| Formula | Space group | Case | Method | Remark | Electron effective mass [mₑ] | measured |
|---|---|---|---|---|---|---|
| antifluorite Rb$_{2}$Se | - | - | r²SCAN | - | 0.33 | - |
| zinc-blende ZnO | - | at 6 GPa | revPBE+D3(BJ) | - | 0.15 | ZnO (phase not stated) at ambient pressure: electron mass 0.27 m_e (4 K) |
| PtS | P42/mmc | -0.75% uniaxial strain along [001] | GGA-PBEsol | - | 1.12 | - |
| BAs | P-6m2 | - | rev-vdW-DF2 | - | 0.35 | - |
| ZnSiN$_{2}$ | P3m1 | +1% biaxial strain in the (10-10) plane | GLLB-SC | - | 0.26 | - |
| CdBeSSe | R3m | - | PW91 | - | 0.18 | - |
| calcium hexafluorosilicate (CaSiF₆) | Fm-3m, No. 225 | - | GGA-PBEsol | - | 0.62 | - |
| antifluorite Na$_{2}$Se | - | - | LDA | - | 0.22 | - |
| ilmenite-type MgGeO3 | R-3 | at 4 GPa | LDA | - | 0.36 | - |
| Al$_{2}$PAs | R3m | - | LDA | - | 0.31 | - |
| zinc-blende AlP | F-43m | +2% uniaxial strain along [001], other dimensions held | GGA-PBEsol | - | 0.32 | - |
| delafossite CuInO$_{2}$ | - | - | GGA-PBE | doubtful: the gap is so narrow that the bands may be inverted | 0.48 | - |
| zinc-blende GaAs | F-43m | at 6 GPa | r2SCAN+rVV10 | doubtful | 0.30 | GaAs (F-43m) at ambient pressure: electron mass 0.07 m_e (300 K) |
| CaCN$_{2}$ | R$\bar{3}$m | at 4 GPa | GGA-PBEsol | doubtful | 0.60 | - |
| cubic CdF$_{2}$ | - | on the lattice of CaF2 | LDA (VWN) | - | 0.36 | unstrained CdF2 (Fm-3m): electron mass 0.4 m_e |
| Al$_{2}$GaN$_{3}$ | P$\bar{3}$m1 | - | GGA-PBEsol | - | 0.35 | - |
| B1 CsF | - | - | GLLB-SC | - | 0.44 | - |
| BeWO4 | F-43m | - | GGA-PBEsol | - | 2.92 | - |
| cubic CsCdCl$_{3}$ | Pm$\bar{3}$m | - | PBEsol+D3 | - | 0.24 | - |
| ZrSiC$_{2}$ | R3m | - | PBEsol+SOC | - | 0.49 | - |
| CdTe | - | - | MS2 | - | 0.08 | electron mass 0.1 m_e (zincblende) |
| ScInN2 | P3m1 | - | MS2 | - | 0.19 | - |
| AlN | - | +2% uniaxial strain along [11-20] | GGA-PBEsol | - | 0.29 | - |
| rock-salt SrS | Fm-3m | +2.4% uniaxial strain along [111] | GGA-PBEsol | - | 0.40 | - |